Computed values

V5Te8 in No. 12 | r2SCAN+rVV10 | max. atomic moment 1.97 Bohr magnetons | magnetization 0.33 T | magnitude of the spin polarization at the Fermi level 80 % | energy change from FM to the most stable non-FM ordering 16 meV per magnetic atom
NdAu3In3 in No. 59 | r2SCAN | K0 84 GPa
Ca3Mo2O7 in No. 36 | r2SCAN | G 67 GPa | elastic modulus 177 GPa
Pb3Ga4O12 in No. 2 | r2SCAN | magnetization M 0.00 μB per atom